Compound, Case, Method, Remark, Al solution energy referenced to α-Al2O3 and m-ZrO2 [eV per Al], ΔE_vac(doped) − ΔE_vac(undoped) with ΔE_vac taken as dopant-side face minus far face [eV]
"free-standing ZrO2 slab (parent phase: polar orthorhombic Pca21, orientation: (010), cation layers: 6)", "polar axis along c, 2×1 supercell, clean surfaces, 2 Al substituting for Zr in the second cation layer, 1 O vacancy, both per 54 Å² supercell", r2SCAN+rVV10, not checked against measurements, 0.586, -0.44